Compound  Symmetry  Functional  Result
Na₂LiMnF₆  P2₁/c, #14  r2SCAN+U  nearest neighbours (Mn–F) 1.86 Å; nearest neighbours (Li–F) 1.91 Å; nearest neighbours (Na–F) 2.27 Å
AgTe5  Cmcm  r2SCAN+rVV10  nearest neighbours (Ag–Te) 2.90 Å; nearest neighbours (Te–Te) 3.00 Å
Gd₂USe₅  Pnma, #62  r2SCAN  nearest neighbours (U–Se) 2.78 Å; nearest neighbours (Gd–Se) 2.95 Å
Ag₂PdF₈  C2/m, #12  r2SCAN  nearest neighbours (Pd–F) 1.92 Å; nearest neighbours (Ag–F) 2.03 Å
CaFeIrP₂  I4̄m2, #119  r2SCAN  nearest neighbours (Fe–P) 2.32 Å; nearest neighbours (Ir–P) 2.32 Å; nearest neighbours (Ca–P) 3.11 Å
Fe₂GaSi  P4/mmm, #123  r2SCAN  nearest neighbours (Fe–Si) 2.36 Å; nearest neighbours (Fe–Ga) 2.47 Å
GaTi4Te8  F-43m  r2SCAN+rVV10  nearest neighbours (Ga–Te) 2.63 Å; nearest neighbours (Ti–Te) 2.71 Å
BaHgBr4  I41/a  r2SCAN+rVV10  nearest neighbours (Hg–Br) 2.65 Å; nearest neighbours (Ba–Br) 3.26 Å
Sc11Ir4Al9  Cmmm  r2SCAN  nearest neighbours (Sc–Ir) 2.61 Å; nearest neighbours (Ir–Al) 2.73 Å; nearest neighbours (Sc–Al) 2.93 Å
Ra₆NpO₈  Fm3̄m, #225  r2SCAN+U  nearest neighbours (Np–O) 2.29 Å; nearest neighbours (Ra–O) 2.81 Å
Ir₄Si₅  P2₁/m, #11  r2SCAN  nearest neighbours (Ir–Si) 2.30 Å
ordered Mg₂Sn₀.₅Si₀.₅  R3̄m, #166  r2SCAN  nearest neighbours (Mg–Si) 2.75 Å; nearest neighbours (Mg–Sn) 2.87 Å
TlGdMo₂O₈  P3̄m1, #164  r2SCAN  nearest neighbours (Mo–O) 1.72 Å; nearest neighbours (Gd–O) 2.28 Å; nearest neighbours (Tl–O) 2.97 Å
Sc4NbRu5  P4/mmm  r2SCAN  nearest neighbours (Nb–Ru) 2.70 Å; nearest neighbours (Sc–Ru) 2.72 Å
NaCuHfSe₃  Pnma, #62  r2SCAN  nearest neighbours (Cu–Se) 2.42 Å; nearest neighbours (Hf–Se) 2.60 Å; nearest neighbours (Na–Se) 3.01 Å
YCo₂Zn₃  Imma, #74  r2SCAN  nearest neighbours (Co–Co) 2.45 Å; nearest neighbours (Co–Zn) 2.49 Å; nearest neighbours (Zn–Zn) 2.56 Å; nearest neighbours (Y–Co) 2.87 Å
Ba₂IrZnN  P4/mmm, #123  r2SCAN+rVV10  nearest neighbours (Ir–N) 1.88 Å; nearest neighbours (Ba–N) 2.88 Å; nearest neighbours (Ba–Zn) 3.44 Å
La₂Pt₄CuSn₃  P4̄m2, #115  r2SCAN  nearest neighbours (Pt–Sn) 2.59 Å; nearest neighbours (Pt–Cu) 2.62 Å; nearest neighbours (La–Cu) 3.41 Å
TiAgZnIn  P4mm, #99  r2SCAN  nearest neighbours (Ag–Zn) 2.73 Å; nearest neighbours (Ti–Zn) 2.75 Å; nearest neighbours (In–In) 2.99 Å
Sr₂ZnNbO₆  R3̄, #148  r2SCAN  nearest neighbours (Nb–O) 1.97 Å; nearest neighbours (Zn–O) 2.03 Å; nearest neighbours (Sr–O) 2.58 Å
Ba₃Sc₂(PO₄)₄  P2₁/c, #14  r2SCAN  nearest neighbours (P–O) 1.53 Å; nearest neighbours (Sc–O) 2.07 Å; nearest neighbours (Ba–O) 2.61 Å
Li₂UZr₂Se₆  C2/m, #12  r2SCAN  nearest neighbours (Li–Se) 2.71 Å; nearest neighbours (Zr–Se) 2.73 Å; nearest neighbours (U–Se) 2.88 Å
Co₂ZrGa  P6₃/mmc, #194  r2SCAN  nearest neighbours (Co–Co) 2.39 Å; nearest neighbours (Co–Ga) 2.52 Å; nearest neighbours (Co–Zr) 2.68 Å
Na₄TlY₃O₈  R3̄m, #166  r2SCAN  nearest neighbours (Y–O) 2.27 Å; nearest neighbours (Tl–O) 2.33 Å; nearest neighbours (Na–O) 2.46 Å